Calculated properties

[SCAN] Cd4Te3Se (P-43m) (remark: doubtful: it includes the strain energy of another functional's geometry): energy of mixing from CdTe and CdSe in the F-43m structure = 11.63 meV/atom